compound	space group	case	method	remark	result
ScGeTaO$_{6}$	#102	-	r²SCAN	signs depend on the cell's orientation	r$_{33}$^ion 3.99 pm/V; r$_{13}$^ion 0.45 pm/V; r$_{51}$^ion 0.15 pm/V
CaZn$_{2}$	#194	-	r²SCAN	-	Ca phonon band center 166 cm-1; Zn phonon band center 113 cm-1
CaAgScF$_{6}$	#102	-	r²SCAN	-	Kurtz–Perry effective second-harmonic generation coefficient d$_{KP}$ 0.45 pm/V; maximum second-order NLO coefficient d for co-polarized fundamental and SH waves 0.54 pm/V; Miller's ratio 0.203 pm/V
SrP	#189	-	r2SCAN and r2SCAN+rVV10	-	highest infrared-active longitudinal optical mode frequency 276 cm-1
Cs$_{2}$SnSe$_{3}$	#12	at 300 K	r2SCAN+rVV10	-	median heat-carrier speed in the least thermally conductive direction 0.75 km/s; median lifetime of phonons carrying heat along the worst-conducting direction 2.8 ps
CsPrZnTe3	Cmcm	at 300 K	r2SCAN+rVV10	-	frequency at 50% cumulative lattice thermal conductivity for 100 nm grains 34 cm-1; frequency at 90% cumulative lattice thermal conductivity for 100 nm grains 109 cm-1
lanthanum gallium oxide	#221	-	r²SCAN	has imaginary modes; without LO-TO splitting	highest phonon wavenumber at q = 0 (without LO–TO splitting) 655 cm-1
Hf$_{3}$GeO$_{8}$	#121	-	r²SCAN	without LO-TO splitting	highest phonon wavenumber at q = 0 (without LO–TO splitting) 771 cm-1
Zr2RuPtBi2	I-42d	-	r²SCAN	-	Zr phonon band center 169 cm-1; Ru phonon band center 173 cm-1; Pt phonon band center 113 cm-1; Bi phonon band center 111 cm-1
Ba$_{3}$W$_{2}$O$_{9}$	#167	at 300 K	r²SCAN	-	cubic force at classical thermal amplitudes (% of harmonic) 15; 4ph percentage of the scattering rate of heat-carrying modes 12; wave-like tunneling share of κ$_{L}$ in percent 23
LaAg2BiO2Se2	P4mm	-	HSE06 with spin–orbit coupling	-	electrical conductivity per relaxation time σ/τ of the undoped material at 600 K 0.0013 ×10¹⁸ per Ω m s; electrical conductivity per relaxation time σ/τ of the undoped material at 900 K 0.045 ×10¹⁸ per Ω m s
diamond-cubic Ge	Fd-3m	-	r²SCAN	-	lattice dilation term of the bandgap temperature coefficient at 300 K -0.17 meV/K; ΔE$_{g}$ from zero-point lattice expansion -38 meV; lattice-expansion term of the band-gap renormalisation at 300 K -65 meV
NdZnPO	#166	electrons	HSE	-	max. power factor/τ (T = 300 K) 27 ×10¹⁰ W/(m K² s); max. power factor/τ (T = 600 K) 60 ×10¹⁰ W/(m K² s); max. power factor/τ (T = 900 K) 84 ×10¹⁰ W/(m K² s)
strontium magnesium molybdenum oxide double perovskite	#14	at 300 K	r²SCAN	-	lattice thermal conductivity along the a axis 2.7 W/(m·K); lattice thermal conductivity along the b axis 2.8 W/(m·K); lattice part of the thermal conductivity along c 2.5 W/(m·K)
Co$_{3}$MnO$_{8}$	#166	at 600 K	r2SCAN+U+rVV10	-	median heat-carrier speed in the most thermally conductive direction 4.4 km/s; median phonon scattering time for heat-carrying modes in the direction of best heat conduction 7.5 ps
LaBiS	P4/nmm	-	r²SCAN	-	high-energy cut-off of the phonon spectrum 32 meV
Pd$_{4}$Se	#114	-	r²SCAN	-	high-energy cut-off of the phonon spectrum 27 meV
CrSnO$_{4}$	#14	-	HSE	-	electronic part of the relative permittivity (ε$_{el}$) 6.30; n 2.51; Δn 0.222; sub-bandgap reflectance 0.185; electronic part of the polarisability (α$_{el}$) 9.84 Å³ per formula unit
KCrF3	C2/m	-	r2SCAN+U	-	E$_{hull}$ 43 meV per atom; calculated density 3.38 g/cm³
Ca$_{4}$N$_{2}$S	#63	electrons	r2SCAN with spin–orbit coupling	-	300 K Seebeck coefficient when doped to 1e+18 carriers per cubic centimeter -398 μV/K; 300 K Seebeck coefficient when doped to 1e+19 carriers per cubic centimeter -210 μV/K; 300 K Seebeck coefficient when doped to 1e+20 carriers per cubic centimeter -72 μV/K; 300 K Seebeck coefficient when doped to 1e+21 carriers per cubic centimeter -38 μV/K
InSiP3	Pnma	-	HSE06 with spin–orbit coupling	-	intrinsic carrier concentration n$_{i}$ at T = 300 K 1e+15 per cm³; intrinsic carrier concentration n$_{i}$ at T = 600 K 4e+17 per cm³; intrinsic carrier concentration n$_{i}$ at T = 900 K 4e+18 per cm³
V3Co	Pm-3n	-	r²SCAN	-	frequency-pressure slope of the highest phonon mode 2.5 cm-1/GPa; −∂ln ν/∂ln V for the topmost phonon mode 1.53; lowest mode Grüneisen constant from 50 cm-1 upwards 0.98; B$_{0}$ 228 GPa
SrCo$_{2}$Fe(PO$_{4}$)$_{3}$	#74	-	r2SCAN+U	-	highest phonon frequency ω$_{max}$ 1172 cm-1; ω$_{LO}$,max at Γ 1167 cm-1; DOS-weighted average phonon frequency ω$_{av}$ 466 cm-1; T$_{D}$ derived from the average phonon frequency 893 K; largest phonon band gap 210 cm-1; zero-point energy 86.6 meV per atom
BaAg2GeSe3S	P1	-	r2SCAN with spin–orbit coupling	The undoped crystal's own electrons and holes change the coefficient by 10 μV/K or more up to 10¹⁹ per cm³ at 900 K, and the second set's often at heavier doping and lower temperature too. Those values hang on the gap, and on giving electrons and holes the same relaxation time. r2SCAN usually makes a gap too narrow. HSE06 gives these bands a gap of 1.13 eV	thermopower S at 300 K (undoped, direction of third-highest electrical conductivity) -265 μV/K; thermopower S at 600 K (undoped, direction of third-highest electrical conductivity) -178 μV/K; thermopower S at 900 K (undoped, direction of third-highest electrical conductivity) -131 μV/K